With r2SCAN meta-GGA, we obtain for CaRe8Ru47 (P-6m2) a ΔE_f of 0.0 eV/atom.
Calculations on Li₂Ni₂Ga₃ (R3m) with r2SCAN meta-GGA yield a ΔE_f of -0.3 eV/atom.
Calculations on NaTi₄S₈ (F-43m) with r2SCAN meta-GGA yield a ΔE_f of -1.5 eV/atom.
With r2SCAN meta-GGA, we obtain for tetragonal NiZn a ΔE_f of -0.3 eV/atom.
With r2SCAN meta-GGA, we obtain for Ba3AlO5 (I4/mcm) a ΔE_f of -2.8 eV/atom.
With r2SCAN meta-GGA, we obtain for ordered AuGa₀.₅Al₁.₅ (Pn-3m) a ΔE_f of -0.4 eV/atom.
With r2SCAN+rVV10, we obtain for CoTaTe₂ (Pmna) a ΔE_f of -0.3 eV/atom.
Calculations on TiPt6Zn (P4/mmm) with r2SCAN meta-GGA yield a ΔE_f of -0.7 eV/atom.